Computed values

Calculations on Mn3Co4Ge2 (manganese cobalt germanide) (P-3m1, trigonal) with HSE06 hybrid DFT yield a net magnetization of 1.9 μB/atom.
With r2SCAN meta-GGA, we obtain for cubic CdO2 (Pa-3) (-1.2% biaxial strain in the (110) plane) a calculated bandgap of 1.9 eV.
Calculations on SrThBr6 (strontium thorium bromide) (R-3, rhombohedral) (-2% isotropic strain within the (0001) plane) with HSE06 hybrid DFT yield a calculated direct gap Eg,dir of 5.559 eV.
With WC, we obtain for Zr4GaSnN2 (P-6m2) (remark: doubtful: it includes the strain energy of another functional's geometry) a heat of formation of -1.3 eV atom⁻¹.
With DFT (PBEsol), we obtain for CaMgZn2Bi2N6 (P1, triclinic) a volume of 15 A^3/atom.
With r2SCAN meta-GGA, we obtain for LaPtAs (lanthanum platinum arsenide) (P63/mmc, hexagonal) a Drude ħω_p (rms average over x, y and z) of 1.942 eV, an ab-plane unscreened plasma frequency of 2.217 eV, a Drude plasma energy ħω_p along the c axis of 1.217 eV, a ρ × λ (directional average) of 57.52 10⁻¹⁶ Ω m², a resistivity–mean free path product in the basal plane of 46.09 10⁻¹⁶ Ω m² and a ρλ figure of merit for c-axis transport of 114.2 10⁻¹⁶ Ω m².
Calculations on Ga4P3Sb (R3m) with DFT-LDA (remark: doubtful: it includes the strain energy of another functional's geometry) yield a heat of formation of -0.3 eV atom⁻¹.
Calculations on the Hf-Pt-Rh-In compound HfPtRhIn (F-43m, cubic) with DFT (PBEsol) (remark: without LO-TO splitting) yield an ω_max(Γ) of 162 cm^-1.
With r2SCAN meta-GGA, we obtain for ZnTeO4 (P2/c, monoclinic) a volume of 11 A^3/atom.
Calculations on BaBeGeO4 (Cm, monoclinic) (in the BaBeSiO4 lattice) with HSE06 hybrid DFT yield a calculated direct gap Eg,dir of 6.018 eV.
With r2SCAN meta-GGA, we obtain for β-CdP2 a static relative permittivity of 11.
Calculations on InAl3P2As2 (Cm) with SCAN+rVV10 yield a volume of 23 A^3/atom.